First-principles data

trigonal Cu₂ScGaO₄ (space group P-3m1)
functional: GW (G0W0 from PBE)
computed band gap: 2.20 eV

orthorhombic Cd₂Mg₂S₃Te (space group Pmmm), pressurized to 8 GPa
functional: LDA
density of states within about 0.2 eV of the Fermi level: 0.088 states/eV per atom

tetragonal YLuO₃ (space group I4/mcm)
functional: PBE0
computed band gap: 4.76 eV

CuI, free-standing 2D crystal, -3% in-plane uniaxial strain perpendicular to the shortest lattice vector
functional: PBE
electron affinity: 2.69 eV